First-principles data

Formula & Case & Functional & Remark & Reaction threshold energy from thermochemistry at 0 K [eV] \\
\hline
gas-phase dissociative ionization e⁻ + Ti(C5Me5)(OMe)3 → Ti(OMe)3⁺ + C5Me5 + 2 e⁻ & - & r2SCAN-D4//ωB97X-D3(BJ) & not checked against measurements & 9.37 \\
gas-phase ion-pair formation e⁻ + ZrEtCl3 → ZrEtCl2⁺ + Cl⁻ + e⁻ & - & PBE0-D3(BJ)//ωB97X-D3(BJ) & not checked against measurements & 8.26 \\
the gas-phase ion-pair formation e⁻ + GeMeF → GeMe⁺ + F⁻ + e⁻ & - & CCSD(T)//ωB97X-D3(BJ) & not checked against measurements & 9.13 \\
appearance of S⁺ from gaseous MoSF under electron impact (co-products: MoF + 2 e⁻) & - & B2GP-PLYP-D3(BJ)//ωB97X-D3(BJ) & not checked against measurements & 14.93 \\
gas-phase dissociative electron attachment e⁻ + Hf(SiMe3)Cl3 → HfCl3⁻ + SiMe3 & - & PBE0-D3(BJ)//ωB97X-D3(BJ) & not checked against measurements & 1.46 \\
the gas-phase dissociative ionization e⁻ + CMe → C⁺ + CH3 + 2 e⁻ & - & B2GP-PLYP-D3(BJ)//ωB97X-D3(BJ) & not checked against measurements & 14.93 \\
gas-phase dissociative ionization e⁻ + SiH(NsBu2) → Si(NsBu2) + H⁺ + 2 e⁻ & - & B2GP-PLYP-D3(BJ)//ωB97X-D3(BJ) & not checked against measurements & 16.75 \\
gas-phase dissociative electron attachment e⁻ + ScH(vinyl)2 → Sc(vinyl)2⁻ (rearranged) + H & - & B2GP-PLYP-D3(BJ)//ωB97X-D3(BJ) & not checked against measurements; spin-contaminated & 2.72 \\
gas-phase dissociative ionization e⁻ + Sn(NEtMe)2 → Sn(NEtMe) + NEtMe⁺ (rearranged) + 2 e⁻ & - & B2GP-PLYP-D3(BJ)//ωB97X-D3(BJ) & not checked against measurements & 7.77 \\
appearance of H⁺ from gaseous CHI$_3$ under electron impact (co-products: CI$_3$ + 2 e⁻) & - & B2GP-PLYP-D3(BJ)//ωB97X-D3(BJ) & this method's mean absolute error is over its lab check's limit & 17.37 \\
gas-phase DI process e⁻ + TiCl$_3$(OAc) → 2e⁻ + TiCl$_3$⁺ + OAc & - & PBE0-D3(BJ)//ωB97X-D3(BJ) & not checked against measurements & 12.83 \\
gas-phase ion-pair formation e⁻ + MeCpH → C6H7⁺ (SMILES [CH2]C1=CC=CC1) + H⁻ + e⁻ & parent molecule: 1-methylcyclopentadiene & B2GP-PLYP-D3(BJ)//ωB97X-D3(BJ) & not checked against measurements & 9.73 \\